Simulation summary

Calculations on a nearest-neighbor v_Hf–v_O pair in monoclinic HfO2 (lowest formation energy configuration for each q) with HSE (remark: not checked against measurements) yield a relaxation volume in charge state -2 with the Fermi level at the valence band maximum of 4.3 Å³, a relaxation volume at charge -2, Fermi level at the bottom of the conduction band of 4.2 Å³, a change in formation energy per unit tensile biaxial strain in the (001) plane for charge state -2 with the Fermi level at the valence band maximum of -136 meV/% and a slope of defect formation energy vs. tensile strain, uniaxial stress along [100], charge -2, Fermi level at the valence band edge of -98 meV/%. Calculations on the point defect Ca_i in 3C-SiC in No. 216 (in the lowest-lying minimum on its diffusion path) with HSE (remark: a rival form or path lies close; not checked against measurements) yield a relaxation volume in charge state +2 with the Fermi level at the valence band maximum of 20.7 Å³ and a relaxation volume at charge +2, Fermi level at the bottom of the conduction band of 19.9 Å³. With HSE, we obtain for the point defect Ca_i in diamond cubic Si (lowest formation energy configuration for each q) (remark: the spin is unsure) a relaxation volume in charge state 0 of 18.3 Å³, a dE_f/dε for biaxial strain in the (001) plane, tension positive, q = 0 of -141 meV/%, a lowest slope of formation energy vs. tensile strain among defect orientations, uniaxial stress along [110], charge 0 of -69 meV/% and a strain derivative of the defect formation energy for uniaxial stress along [110] (tensile strain positive), charge state 0, maximum over defect orientations of -62 meV/%. With r²SCAN, we obtain for a nearest-neighbor N_O–v_O pair in θ-Al2O3 (lowest formation energy configuration for each q) (remark: not checked against measurements) a relaxation volume in charge state -1 with the Fermi level at the valence band maximum of 1.6 Å³, a relaxation volume at charge -1, Fermi level at the bottom of the conduction band of -5.6 Å³, a change in formation energy per unit tensile biaxial strain in the (001) plane for charge state -1 with the Fermi level at the valence band maximum of -18 meV/% and a slope of defect formation energy vs. tensile strain, uniaxial stress along [100], charge -1, Fermi level at the valence band edge of -47 meV/%. Calculations on the point defect Cr_La in A-type La2O3 (lowest formation energy configuration for each q) with DD-r2SCAN (remark: not checked against measurements) yield a relaxation volume in charge state -1 with the Fermi level at the valence band maximum of -3.3 Å³ and a relaxation volume at charge -1, Fermi level at the bottom of the conduction band of -3.8 Å³. Calculations on Mo on Ga's site in beta-Ga2O3 in C2/m (in its lowest form at each charge) with DD-r2SCAN (remark: not checked against measurements) yield a relaxation volume in charge state +3 with the Fermi level at the valence band maximum of 7.7 Å³, a relaxation volume at charge +3, Fermi level at the bottom of the conduction band of 29.3 Å³, a change in formation energy per unit tensile biaxial strain in the (001) plane for charge state +3 with the Fermi level at the valence band maximum of -115 meV/% and a slope of defect formation energy vs. tensile strain, uniaxial stress along [100], charge +3, Fermi level at the valence band edge of -11 meV/%. With DD-r2SCAN, we obtain for P on N's site next to interstitial F in wurtzite GaN in P63mc (in its lowest form at each charge) (remark: not checked against measurements) a relaxation volume in charge state -1 with the Fermi level at the valence band maximum of 22.1 Å³, a relaxation volume at charge -1, Fermi level at the bottom of the conduction band of 16.1 Å³, a change in formation energy per unit tensile biaxial strain in the (001) plane for charge state -1 with the Fermi level at the valence band maximum of -390 meV/%, a minimum ∂E_form/∂ε over orientations, uniaxial tension along [100] with lateral relaxation, charge state -1, Fermi level at Ev of -139 meV/% and an upper limit over orientations of the formation energy vs. tensile strain slope, uniaxial stress along [100], charge -1, Fermi energy at the valence band edge of -116 meV/%.